triclinic Ti<sub>11</sub>V<sub>13</sub>O<sub>54</sub> in P-1 was studied in r²SCAN+U, where its calculated band gap equals 1.2 eV.

Within r²SCAN+rVV10, Sc2SnTe5 in I4/mmm is found to have a calculated band gap of 0.0 eV.

tetragonal SrAu<sub>2</sub>O<sub>4</sub> in I4<sub>1</sub>/a was studied in HSE, where its calculated band gap equals 3.3 eV.

Within HSE, orthorhombic HgV<sub>2</sub>O<sub>6</sub> in Pbcn is found to have a calculated band gap of 3.4 eV.

hexagonal CaCuSn in P6<sub>3</sub>/mmc was studied in r²SCAN, where its calculated band gap equals 0.0 eV.

Within r²SCAN, SrMo2O5 in R3m is found to have a calculated band gap of 0.0 eV.

CeThO4 in I41/amd was studied in HSE, where its calculated band gap equals 3.5 eV.

tetragonal NbMn<sub>3</sub>C in P4/nmm was studied in r²SCAN, where its calculated band gap equals 0.0 eV.

Within r²SCAN, monoclinic Ba<sub>3</sub>MgTe<sub>4</sub> in P2<sub>1</sub>/m is found to have a calculated band gap of 1.9 eV.

Within r²SCAN, cubic ZrRh<sub>4</sub>Ir in F-43m is found to have a calculated band gap of 0.0 eV.

orthorhombic TaCo<sub>2</sub>B<sub>4</sub> in Immm was studied in r²SCAN, where its calculated band gap equals 0.0 eV.

tetragonal Zr<sub>2</sub>(BO<sub>4</sub>)(PO<sub>4</sub>) in I-4 was studied in r²SCAN, where its calculated band gap equals 3.6 eV.

Within HSE, hexagonal NaV<sub>3</sub>O<sub>6</sub> in P6<sub>3</sub>/m is found to have a calculated band gap of 0.0 eV.

Within HSE, Sc2Tc2O7 in Fd-3m is found to have a calculated band gap of 2.7 eV.

Within r²SCAN, rhombohedral Ca<sub>2</sub>Si<sub>3</sub>S in R-3m is found to have a calculated band gap of 0.1 eV.

orthorhombic K<sub>2</sub>Zn<sub>3</sub>Po<sub>4</sub> in Ibam (ISPIN = 1) was studied in r²SCAN, where its calculated band gap equals 1.4 eV.

Within r²SCAN+rVV10, monoclinic B<sub>2</sub>SF<sub>4</sub> in C2 is found to have a calculated band gap of 5.8 eV.

Within r²SCAN, SrZr2VN5 in Imm2 is found to have a calculated band gap of 0.1 eV.

hexagonal Zr<sub>2</sub>Te<sub>5</sub> in P6<sub>3</sub>/mmc was studied in r²SCAN+rVV10, where its calculated band gap equals 0.0 eV.

cubic NaMgIrH<sub>6</sub> in F-43m was studied in HSE, where its calculated band gap equals 4.7 eV.

hexagonal Cu<sub>5</sub>InSe<sub>4</sub> in P6<sub>3</sub>/mmc was studied in r²SCAN+rVV10, where its calculated band gap equals 0.0 eV.

Within r²SCAN, tetragonal ordered Mg<sub>0.8</sub>Cd<sub>0.2</sub>S in I-4m2 is found to have a calculated band gap of 3.2 eV.

Within r²SCAN, barium cobalt telluride (BaCoTe3) in Pnma is found to have a calculated band gap of 0.0 eV.

Within r²SCAN, Ni5B3 in Pnma is found to have a calculated band gap of 0.0 eV.